Computed values

Mg3Br4Cl2 in C2/m, no. 12
functional: r2SCAN+rVV10
volumetric mass density: 3.39 g cm⁻³